Calculated properties

DFT-PBEsol gives the (101) surface of tetragonal Hg₂Mg in I4/mmm, no. 139 (10.5 Å thick layer) an E_surf of 0.68 J m⁻².
DFT-PBE predicts that a neutral C vacancy (VC) in cubic CSi₇ in P4̄3m, no. 215 (32-atom supercell) has a density of electronic states g(E) within roughly 0.4 eV on either side of the Fermi level of 0.252 states/eV per atom.
SCC-DFTB (tight binding) gives the (110) surface of Ag in Fm-3m (11.7 Å film) an E_surf of 1.23 J m⁻². In the lab, Ag (Fm-3m) shows a mean surface energy of 1.14 J/m².
DFT-PBEsol gives a substitutional Ta impurity at the Nb site (TaNb) (site 5 of 5) in orthorhombic N₈Nb₇Ti in Pmm2, no. 25 (7.14% Ta-doped) a density of electronic states g(E) within roughly 0.4 eV on either side of the Fermi level of 0.273 states/eV per atom.